Calculations on a 4-layer GaS slab in the AbbA/BccB/CbbC/BccB stacking order (stacking listed bottom to top, anions in uppercase) with optB86b-vdW (remark: not checked against measurements) yield a ΔV (electrostatic potential averaged over atomic sites, layer 2 − layer 1, counted from the bottom) of -8.8 mV, a ΔV (electrostatic potential averaged over atomic sites, layer 3 − layer 2, counted from the bottom) of -0.5 mV and a ΔV (electrostatic potential averaged over atomic sites, layer 4 − layer 3, counted from the bottom) of -7.1 mV.
With HSE06 on r2SCAN+rVV10 geometries, we obtain for an AbA–BcB–CaC–BcB–AbA–BcB-stacked 6-layer MoS₂ slab (stacking listed bottom to top, anions in uppercase) (remark: not checked against measurements) a ΔV (electrostatic potential averaged over atomic sites, layer 2 − layer 1, counted from the bottom) of -43.3 mV, a ΔV (electrostatic potential averaged over atomic sites, layer 3 − layer 2, counted from the bottom) of -50.2 mV, a ΔV (electrostatic potential averaged over atomic sites, layer 4 − layer 3, counted from the bottom) of 50.5 mV, a ΔV (electrostatic potential averaged over atomic sites, layer 5 − layer 4, counted from the bottom) of 50.4 mV and a ΔV (electrostatic potential averaged over atomic sites, layer 6 − layer 5, counted from the bottom) of -55.8 mV.
With rev-vdW-DF2, we obtain for WS₂ 6-layer stack, stacking order AbA CaC AbA CaC AbA BcB (bottom to top) (stacking listed bottom to top, anions in uppercase) (remark: not checked against measurements) a ΔV (electrostatic potential averaged over atomic sites, layer 2 − layer 1, counted from the bottom) of 68.4 mV, a ΔV (electrostatic potential averaged over atomic sites, layer 3 − layer 2, counted from the bottom) of -59.8 mV, a ΔV (electrostatic potential averaged over atomic sites, layer 4 − layer 3, counted from the bottom) of 59.9 mV, a ΔV (electrostatic potential averaged over atomic sites, layer 5 − layer 4, counted from the bottom) of -60.8 mV and a ΔV (electrostatic potential averaged over atomic sites, layer 6 − layer 5, counted from the bottom) of -68.8 mV.